Simulation summary

## dipolar dissociation (DD) channel e⁻ + SBr<sub>2</sub> → Br⁻ + [SBr]⁺ + e⁻ (gas phase)
PBE0-D3(BJ)//ωB97X-D3(BJ) results
remark: not checked against measurements
0 K thermochemical limit for the reaction: 8.15 eV

## a free-standing (11-20) film of 6 cation layers cut from α (corundum, R-3c) Al2O3, indexed on a 4.8 × 4.8 × 13.0 Å cell, at +2% biaxial strain, bare
one-shot HSE06 on r2SCAN+rVV10 orbitals and geometries results
remark: not checked against measurements; the k-mesh can miss a band edge
χ (bulk CBM, two-surface average): 1.73 eV